* ferroelectric LiTaO3 (R3c), vanadium replacing Ta: r²SCAN with HSE06 band edges (remark: this method missed its lab check on levels) zero phonon line (hole capture at charge -1) 3.32 eV, relaxation energy (hole capture at charge -1) 1.07 eV, mean phonon energy (hole capture at charge -1) 76 meV, lower bound on the Huang Rhys factor (hole capture at charge -1) 14.0, classical barrier to nonradiative capture (hole capture at charge -1) 1.18 eV, emission width at 300 K (hole capture at charge -1) 0.71 eV
* Zn2SnO4 (P4122) with a 3.12% Sb fraction on the Zn sublattice (7.7×10²⁰ cm⁻³), periodic array of neutral dopants, site beside 4 O, at the undoped r2SCAN lattice, site symmetry 2: r2SCAN (remark: not checked against measurements) lattice strain along c if the cell were freed 0.482 %, lattice strain perpendicular to c if the cell were freed 0.407 %, linear lattice strain per dopant density 5.60 Å³, calculated change in the band gap from the dopants' lattice strain alone -0.055 eV
* GaN in the flat-layer P6_3/mmc-type hexagonal structure (planarity imposed), with Zn on 16.7% and Si on 16.7% of cation sites, Ga32Zn8Si8N48 SQS supercell, one configuration, coherent with wurtzite (0001) at +2% biaxial strain: HSE06 on r²SCAN+rVV10 geometries (remark: not checked against measurements) energy relative to the wurtzite film 487.9 meV per formula unit
* pristine titanium (0001) substrate, surface Ti atom (bonded to 9 Ti, and to 2 O of the adsorbate; 0.2 Å above the adsorbate-free surface's top heavy atom; one of 2 alike) beside reacted RuO4 (split into ORu (on Ti) and 3 × O (on Ti)), adsorbed at an areal density of 0.84/nm²: r²SCAN+rVV10 (remark: other products may be lower) shortest bond length Ti-Ti 2.85 Å, longest bond length Ti-Ti 3.05 Å, shortest bond length Ti-O (to the adsorbate) 1.92 Å, longest bond length Ti-O (to the adsorbate) 1.93 Å
* GaN:Cl (P63mc, [Cl] = 1.2×10²¹ cm⁻³, 2.78% of N sites), non-SOC calculation, ordered array of neutral impurities, host at its undoped r2SCAN lattice constants: HSE06 on r²SCAN geometries (remark: this method missed its lab check) optical effective mass along c (undoped host with as many electrons in rigid bands) 0.538 m_e, optical effective mass perpendicular to c (undoped host with as many electrons in rigid bands) 0.606 m_e
* β-Ga2O3, Zn-Cl pair (Zn_Ga–Cl_O), charge 0, on the O site with 3 Ga at 1.84 to 1.94 Å and the Ga site with 4 O at 1.84 to 1.87 Å, atom: O with 2 Ga at 1.81 to 1.87 Å and 1 Zn at 1.86 Å, 1.9 Å from the defect: r2SCAN Bader charge of O (ground state) -1.28 e, change in the Bader charge of O (from the perfect crystal) 0.02 e
* amorphous Ga-Zn oxide (Ga:Zn = 1:2), O atom (neighbours Ga at 1.87 Å (which has 4 O), Ga at 1.95 Å (4 O), Zn at 2.07 Å (4 O), Zn at 2.16 Å (4 O); 2.89 Å from the defect) at an O vacancy (charge +2; the missing O was bonded to 3 Zn; nearest metals Zn at 2.1 Å, Zn at 2.7 Å, Zn at 2.7 Å, Ga at 3.2 Å and Zn at 3.3 Å): HSE06 ΔSCF on r²SCAN geometries (remark: not checked against measurements; a learned potential made the glass; includes a lasting rearrangement of the glass; without the cell's charged background, about 0.2 eV higher per unit of positive charge) core-level O 1s binding-energy shift (relative to its element's mean in the defect-free film) 0.72 eV
* elementary step Ni(CH2CHCH2)2* → Ni(CH2CHCH2)* + CH2CHCH2* on NiSi(111) (Ni/Si termination) precovered with 2.6 H per nm², slab cell with a surface area of 1.16 nm²: optB88-vdW//rev-vdW-DF2 (remark: the same calculation in rev-vdW-DF2 missed its lab check on clean surfaces' barriers; the layer rearranges into a higher form than its reference, and a lower one may exist) activation barrier from the adsorbed reactant 0.57 eV, energy of the transition state relative to the gas-phase reactant -1.78 eV, energy of the transition state less that on the clean surface, both relative to the gas 0.80 eV
* gaseous Rh(allyl)(CO)2, name: (allyl)dicarbonylrhodium: G0W0@ωB97X-D3(BJ)//ωB97X-D3(BJ) (remark: not checked against measurements) binding energy of occupied level 1 (counted from the highest, with levels of like energy grouped) 7.9 eV, binding energy of occupied level 2 (counted from the highest, with levels of like energy grouped) 8.9 eV, binding energy of occupied level 3 (counted from the highest, with levels of like energy grouped) 9.5 eV, binding energy of occupied level 4 (counted from the highest, with levels of like energy grouped) 9.6 eV, binding energy of occupied level 5 (counted from the highest, with levels of like energy grouped) 11.7 eV, binding energy of occupied level 6 (counted from the highest, with levels of like energy grouped) 13.7 eV
* elementary step HCHO(ad) → CH2(ad) + O(ad) on acac-modified Ru(0001) (ligand density 2.5 nm⁻²), 1.59 nm² cell, acac: acetylacetonate: RPBE//rev-vdW-DF2 (remark: the barrier may be too high, as the path starts above the reactants' lowest state) activation barrier from the adsorbed reactant 0.94 eV, reverse activation barrier from the separately adsorbed products 1.95 eV
* In-Ga-Zn oxide (amorphous, 1:3:6 metal atomic ratio), O vacancy holding one H (charge 0; as H on metal; the missing O was bonded to 1 Ga and 3 Zn; nearest metals Zn at 1.5 Å, Zn at 1.9 Å, Zn at 2.3 Å, Ga at 2.5 Å and In at 3.6 Å): r2SCAN (remark: not checked against measurements; a learned potential made the glass; it may ionize in a larger cell; this form is never the stable one in HSE06) standard deviation of the whole ESR pattern from In, Ga and H hyperfine splittings 20.9 mT, standard deviation of the whole ESR pattern from In, Ga and H hyperfine splittings (without the nucleus that adds most) 5.6 mT, participation ratio of the spin (as a share of a cell of about 150 atoms) 0.056
* bond cleavage in RhCl3* yielding RhCl2* and Cl* on the Al/Rh-terminated (110) facet of RhAl decorated with Rh adatoms at 15.8 nm⁻², slab cell with a surface area of 1.01 nm²: harmonic transition-state theory on rev-vdW-DF2 (remark: this method missed its lab check on clean surfaces' barriers; the surface itself rearranges; it may split as it lands; may be too fast, as any rise to the separated fragments isn't counted) log10 of the forward rate constant in s⁻¹ (200 °C) 10.7, log10 of the forward rate constant in s⁻¹ (300 °C) 11.1, log10 of the forward rate constant in s⁻¹ (400 °C) 11.3